Crystal; Space group; Case; experiment; Functional; Calculated band gap [eV]
aluminum thiophosphate; I-4; -; -; PBEsol; 2.08
C2Ge2Si3; R3m; at 6 GPa; -; SCAN+rVV10; 0.00
Hf2TiS6; P-3m1; -; -; HSE06+D3(BJ); 1.00
AgAl2Zn4; C2/m; in the unit cell of MgZn4Al2; -; HSE06; 0.00
Sr5CaO6; C2/m; -; -; mBJ; 4.94
ZnSnP2; P-4m2; +1.6% biaxial strain in the (001) plane, other dimensions held; unstrained ZnSnP2 (I-42d): band gap 1.45 eV (298 K); rVV10; 0.38
Ru3Si4W; R3; strained +1.5% in shear between [11-20] and [1-100]; -; optB88-vdW; 0.00
Sc3AsS2; Immm; -; -; LDA; 0.00
Ni2SnZr2; Cmmm; -0.75% equibiaxial strain in (010); -; r2SCAN+SOC; 0.00
Sn3Te4; R-3m; -; -; HSE06; 0.00
ordered Sn0.25Si0.75O2; Pmmm; in the unit cell of GeSi3O8; -; DD-r2SCANH; 8.30
Cd2CsKPo2S; Cm; -; -; r2SCANh; 1.89
ordered Ge0.1Si0.9; R3m; -; -; LDA; 0.44
Mg2Pb2S5Sn; R3m; at 3 GPa; -; r2SCANh; 0.69
ScSrTe4Y; P2/m; +1.6% equibiaxial strain in (001); -; HSE06; 1.38
GeNTi2; P63/mmc; -; -; LDA; 0.00